DFT results

Formula	Case	Theory	Remark	Cu 2p3/2 core-level binding energy (CLBE, Fermi-level reference, aligned to one measured peak) [eV]	Cu 2p3/2 core-level shift with respect to the substrate line [eV]
bare (110)-oriented copper surface	surface Cu atom (bonded to 2 H and 7 Cu; 0.2 Å above the adsorbate-free surface's top heavy atom) beside the adsorbed product of the step H2 → H* + H* (H2 dissociates at a bond to H), adsorbate coverage of 0.93 per nm²	PBEsol ΔSCF on r²SCAN+rVV10 geometries	the product may have lower forms	932.72	-0.09